Q: What does DFT (PBEsol) give for the (010) surface of ZrTi3N4 in C2/m (7.6 Å film)?
A: The density of states within about 0.2 eV of the Fermi level is 0.513 states/eV per atom.

Task: estimate the DFT (r2SCAN) result for the (100) surface of CoNiGeSi in P21 (13.7 Å film).
Answer: density of states within about 0.2 eV of the Fermi level 0.433 states/eV per atom

Q: What does DFT (PBE) give for Bi2Te3-type In$_{2}$Te$_{3}$?
A: The density of states within about 0.2 eV of the Fermi level is 0.292 states/eV per atom.

Task: estimate the DFT (PBE) result for the (100) surface of rutile VO2 in P42/mnm (6.9 Å film).
Answer: density of states within about 0.2 eV of the Fermi level 0.412 states/eV per atom, spin polarisation near the Fermi level 95.69 % and largest spin moment on one atom 1.486 μB